## amorphous InGaZnO<sub>4</sub> with a low mass density of 5.24 g cm⁻³, O atom (bonded to 2 In and 2 Zn; 2.68 Å from the defect) at an O vacancy holding one H (charge -1; as H on metal; the missing O was bonded to 1 In, 1 Ga and 1 Zn; nearest metals Ga at 1.8 Å, Zn at 2.1 Å, In at 2.3 Å, Zn at 2.9 Å and Zn at 3.2 Å)
LAK on r²SCAN geometries results
remark: such values missed their lab check; a learned potential made the glass; it may ionize in a larger cell; metals trap two of the electrons, and in HSE06 such forms are almost never as stable as charge +1
quadrupole coupling C_Q of ¹⁷O: 2.17 MHz

## amorphous In-Zn-O with In:Zn = 2:1, O atom (bonded to 4 In; 3.23 Å from the defect) at interstitial H (charge -1; as a hydroxyl; nearest metals Zn at 2.6 Å, In at 2.7 Å, In at 2.8 Å, Zn at 2.9 Å and In at 3.1 Å)
LAK on r²SCAN geometries results
remark: such values missed their lab check; a learned potential made the glass; it may ionize in a larger cell; metals trap two of the electrons, and in HSE06 such forms are almost never as stable as charge +1
quadrupole coupling C_Q of ¹⁷O: -1.11 MHz

## glassy In<sub>2</sub>O<sub>3</sub>, O atom (bonded to 4 In; 3.24 Å from the defect) at interstitial H (charge -1; as a hydroxyl; nearest metals In at 2.6 Å, In at 2.7 Å, In at 2.8 Å, In at 2.8 Å and In at 3.1 Å)
LAK on r²SCAN geometries results
remark: such values missed their lab check; a learned potential made the glass; it may ionize in a larger cell; metals trap two of the electrons, and in HSE06 such forms are almost never as stable as charge +1; includes a lasting rearrangement of the glass
quadrupole coupling C_Q of ¹⁷O: -1.65 MHz

## amorphous InGaZnO_x (In/Ga/Zn molar ratio 1/3/2), O atom (bonded to 2 Ga and 1 Zn at 1.90 to 1.98 Å), defect-free, quenched sample 1
LAK on r²SCAN geometries results
remark: such values missed their lab check; a learned potential made the glass
quadrupole coupling C_Q of ¹⁷O: 4.42 MHz

## amorphous In-Ga-O with In:Ga = 1:2, O atom (bonded to 2 In and 2 Ga; 3.73 Å from the defect) at an O vacancy (charge 0; the missing O was bonded to 4 In; nearest metals In at 1.9 Å, In at 2.1 Å, In at 2.2 Å, Ga at 3.3 Å and In at 3.6 Å)
r2SCAN meta-GGA results
remark: such values missed their lab check; a learned potential made the glass
quadrupole coupling C_Q of ¹⁷O: 3.21 MHz
field-gradient asymmetry η: 0.28

## amorphous InGaZnO_x (In/Ga/Zn molar ratio 1/4/1), O atom (bonded to 1 In and 2 Ga at 1.83 to 2.25 Å), defect-free, quenched sample 1
r²SCAN with semicore states results
remark: such values missed their lab check; a learned potential made the glass
quadrupole coupling C_Q of ¹⁷O: 5.29 MHz

## amorphous InGaZnO_x (In/Ga/Zn molar ratio 1/1/4), O atom (neighbours Zn at 1.95 Å (which has 4 O), Zn at 1.96 Å (5 O), In at 2.13 Å (5 O); 2.34 Å from the defect) at interstitial H (charge -1; as H on metal; nearest metals Zn at 1.7 Å, Zn at 1.8 Å, Zn at 2.2 Å, Zn at 2.7 Å and Zn at 2.9 Å)
r2SCAN meta-GGA results
remark: such values missed their lab check; a learned potential made the glass; usually not the lowest form at this charge
quadrupole coupling C_Q of ¹⁷O: 2.49 MHz
field-gradient asymmetry η: 0.44

## amorphous In-Ga oxide (In:Ga = 1:5), O atom (bonded to 1 In and 2 Ga at 1.82 to 2.08 Å), defect-free, quenched sample 1
LAK on r²SCAN geometries results
remark: such values missed their lab check; a learned potential made the glass
quadrupole coupling C_Q of ¹⁷O: 4.45 MHz

## amorphous InGaZnO_x (In/Ga/Zn molar ratio 1/1/2), O atom (bonded to 1 In and 2 Zn; 2.42 Å from the defect) at an O vacancy holding one H (charge -1; as H on metal; the missing O was bonded to 2 In and 2 Zn; nearest metals Zn at 1.6 Å, In at 1.9 Å, Zn at 2.3 Å, In at 2.8 Å and Zn at 3.5 Å)
r2SCAN meta-GGA results
remark: such values missed their lab check; a learned potential made the glass; metals trap two of the electrons, and in HSE06 such forms are almost never as stable as charge +1
quadrupole coupling C_Q of ¹⁷O: 3.89 MHz
field-gradient asymmetry η: 0.13

## amorphous InGaZnO_x (In/Ga/Zn molar ratio 4/1/1), O atom (bonded to 2 In, 1 Ga and 1 Zn at 1.88 to 2.35 Å), defect-free, quenched sample 3
HSE06 on r²SCAN geometries results
remark: such values missed their lab check; a learned potential made the glass
quadrupole coupling C_Q of ¹⁷O: 4.89 MHz

## amorphous InGaZnO_x (In/Ga/Zn molar ratio 3/2/1), O atom (bonded to 3 In; to 4 In without the defect; 2.10 Å from the defect) at an O vacancy (charge +2; the missing O was bonded to 2 In and 1 Zn; nearest metals In at 2.3 Å, In at 2.6 Å, Zn at 2.8 Å, Ga at 2.9 Å and Ga at 3.4 Å)
LAK on r²SCAN geometries results
remark: such values missed their lab check; a learned potential made the glass
quadrupole coupling C_Q of ¹⁷O: 4.62 MHz

## glassy Ga<sub>2</sub>O<sub>3</sub>, O atom (bonded to 3 Ga; 3.07 Å from the defect) at an O vacancy (charge +2; the missing O was bonded to 3 Ga; nearest metals Ga at 2.2 Å, Ga at 2.3 Å, Ga at 2.7 Å, Ga at 3.3 Å and Ga at 3.8 Å)
r2SCAN meta-GGA results
remark: such values missed their lab check; a learned potential made the glass
quadrupole coupling C_Q of ¹⁷O: 6.17 MHz
field-gradient asymmetry η: 0.61

## amorphous In-Ga-O with In:Ga = 1:1, O atom (bonded to 2 In and 1 Ga at 1.84 to 2.20 Å), defect-free, quenched sample 3
HSE06 on r²SCAN geometries results
remark: such values missed their lab check; a learned potential made the glass
quadrupole coupling C_Q of ¹⁷O: 5.11 MHz

## amorphous Ga-Zn-O with Ga:Zn = 1:5, O atom (bonded to 4 Zn at 1.84 to 2.08 Å), defect-free, quenched sample 2
LAK on r²SCAN geometries results
remark: such values missed their lab check; a learned potential made the glass
quadrupole coupling C_Q of ¹⁷O: 1.33 MHz

## amorphous In-Zn-O with In:Zn = 1:3, O atom (bonded to 2 In and 2 Zn; 2.94 Å from the defect) at an O vacancy holding one H (charge -1; as H on metal; the missing O was bonded to 1 In and 3 Zn; nearest metals Zn at 1.9 Å, Zn at 2.0 Å, Zn at 2.1 Å, In at 2.1 Å and Zn at 3.0 Å)
LAK on r²SCAN geometries results
remark: such values missed their lab check; a learned potential made the glass; it may ionize in a larger cell; metals trap two of the electrons, and in HSE06 such forms are almost never as stable as charge +1
quadrupole coupling C_Q of ¹⁷O: -3.31 MHz

## amorphous InGaZnO_x (In/Ga/Zn molar ratio 4/2/3), O atom (bonded to 3 In; 3.19 Å from the defect) at interstitial H (charge -1; as a hydroxyl; nearest metals In at 2.6 Å, In at 2.7 Å, In at 2.8 Å, In at 2.8 Å and Zn at 3.1 Å)
LAK on r²SCAN geometries results
remark: such values missed their lab check; a learned potential made the glass; it may ionize in a larger cell; metals trap two of the electrons, and in HSE06 such forms are almost never as stable as charge +1; includes a lasting rearrangement of the glass; the sign means little, as η is near 1
quadrupole coupling C_Q of ¹⁷O: 3.59 MHz